orthorhombic ScZrGa₄ intermetallic (Imm2, No. 44), Ta_Sc, 25% Ta-doped / r2SCAN / density of electronic states g(E) within roughly 0.4 eV on either side of the Fermi level: 0.290 states/eV per atom
MgCu2SiSe4 (I-42m), (100) surface, 5.7 Å film / HSE06 (remark: doubtful: the cells may differ in a second way, such as a distortion that only some of them made, so their differences needn't come from the stated change) / ionisation energy: 6.18 eV
rhombohedral Ca₃PtNi₈ intermetallic (R3̄m, No. 166), Ba_Ca (20-fold site), site fraction 1/9 / SOGGA (remark: doubtful: it includes the strain energy of another functional's geometry) / substitutional energy: 0.99 eV
Ag5Sn (R32), Pb substituting for Sn, 25% Pb / r2SCAN / unit-cell parameter a: 5.134 Å / lattice constant c: 14.53 Å / average of the 12 shortest interatomic distances from the doping site: 3.000 Å / relative variation of the volume per atom: 1.067 %